Simulation summary

DFT-r2SCAN gives HfSTe (P2_1/m) (remark: doubtful: it includes the strain energy of another functional's geometry) a structural energy difference relative to the R-3m form of -16.01 meV/atom.
DFT (LDA) predicts that TaS2 (Pa-3) (remark: doubtful: it includes the strain energy of another functional's geometry) has a structural energy difference relative to the R-3m form of 394.5 meV/atom.
DFT-r2SCAN gives ZnSe (zinc selenide) (Fm-3m) (remark: doubtful: it includes the strain energy of another functional's geometry) a structural energy difference relative to the R-3m form of 181.4 meV/atom.
HSE03 predicts that MgIn2Se4 (magnesium indium selenide) (I-4) (remark: doubtful: it includes the strain energy of another functional's geometry) has a structural energy difference relative to the R-3m form of 0.09 meV/atom.
PBEsol+D3(BJ) gives Na2O (P63mc) (remark: doubtful: it includes the strain energy of another functional's geometry) a structural energy difference relative to the R-3m form of -20.94 meV/atom.
DFT-HSE06 predicts that CaYSe2 (P4/mmm) (remark: doubtful: it includes the strain energy of another functional's geometry) has a structural energy difference relative to the R-3m form of -2.36 meV/atom.
RPA@r2SCAN gives P (phosphorus) (R-3m) (C2/m starting geometry) a structural energy difference relative to the R-3m form of -3.91 meV/atom.